formula  symmetry  method  result
Ir₈MgSr₃  R3m  r2SCAN  V_zz at the Mg nucleus -0.24 ×10²¹ V/m²; η of the EFG at Mg 0.00; modulus of the magnesium nuclear quadrupole coupling e²Qq/h 1.18 MHz; max. NQR freq. (Mg) 0.354 MHz
NiFe₂P₂O₈  P2₁  r2SCAN+U  V_zz at the Ni nucleus -1.12 ×10²¹ V/m²; η of the EFG at Ni 0.53; modulus of the nickel nuclear quadrupole coupling e²Qq/h 4.37 MHz; max. NQR freq. (Ni) 2.29 MHz
Sc6ZnP2  P-62m  r2SCAN  V_zz at the Zn nucleus -1.00 ×10²¹ V/m²; η of the EFG at Zn 0.00; modulus of the zinc nuclear quadrupole coupling e²Qq/h 2.95 MHz; max. NQR freq. (Zn) 0.884 MHz; V_zz at the P nucleus 0.88 ×10²¹ V/m²; η of the EFG at P 0.00
double perovskite MgLaNaTeO₆  -  r2SCAN  V_zz at the Na nucleus -0.67 ×10²¹ V/m²; η of the EFG at Na 0.60; modulus of the sodium nuclear quadrupole coupling e²Qq/h 1.70 MHz; max. NQR freq. (Na) 0.897 MHz; V_zz at the La nucleus -8.20 ×10²¹ V/m²; η of the EFG at La 0.11